Task: estimate the rev-vdW-DF2 result for CH3I/Co(0001).
Answer: shortest I-Co distance (adsorbate I, surface Co) 2.62 Å, C-H bond length of the adsorbed species 1.09 Å and C-I bond length of the adsorbed species 2.23 Å

Q: What does r2SCAN+rVV10 give for SiI4 adsorbed on bare CoSi2(111), ending in a Si-Co-Si trilayer (coverage 0.91 per nm², intact) (remark: at best metastable, as a reacted form is lower in r2SCAN+rVV10)?
A: The shortest adsorbate–surface I–Co distance is 2.71 Å, the shortest adsorbate–surface I–Si distance is 2.71 Å, the min d(Si–Si) (adsorbate–substrate) is 2.43 Å and the largest Δd(I-Si) on adsorption is 0.372 Å.